Computed values

r²SCAN+rVV10 run on SnZnSeTe (P63mc) finished: volume = 29.7 Å³/atom
HSE06 run on orthorhombic TlO4Cl (Pnma), (001) surface, 11.2 Å film finished: surface energy = 0.07 J/m2
r²SCAN+D3(BJ) run on La2W2O9 (P-1), K substituting for W (5-fold site), 1 in 4 finished: substitution energy = 12.74 eV
GGA-PBEsol run on (100) Nb₃Si₂ surface (P4/mbm), 16.8-Å-thick slab finished: surface energy = 2.70 J/m2
GGA-PBEsol run on SrMgAl₃ (I4̄m2), neutral interstitial Al, supercell size: 45 atoms finished: density of states within about 0.4 eV of the Fermi level = 0.335 states/eV per atom
r²SCAN run on stannite Cu2ZnGeSe4 (I-42m), Ga substituting for Cu, 1 in 8 finished: substitution energy = 0.77 eV
r²SCAN+D3(BJ) run on Bi₂SSeI₂ (Pm) finished: energy of formation = -0.62 eV/atom
GGA-PBEsol run on (110) CuBiSF₂ surface (Cmcm), 3.7-Å-thick slab finished: calculated band gap = 2.08 eV
vdW-DF3-opt1 run on (110) PtCuAl surface (F4̄3m), 4.1-Å-thick slab finished: density of states within about 0.2 eV of the Fermi level = 0.389 states/eV per atom
HSE06 run on (112̄0) Sr₂AsCl surface (R3̄m), 6.7-Å-thick slab finished: electron affinity = 2.67 eV
r²SCAN run on InGa₃NAs₃ (Pm) finished: lattice constant a = 5.425 Å, lattice constant b = 3.861 Å, lattice constant c = 7.876 Å
HSE06 run on Zr₆O₃N (R3) (remark: doubtful: it includes the strain energy of another functional's geometry) finished: energy of formation = -2.07 eV/atom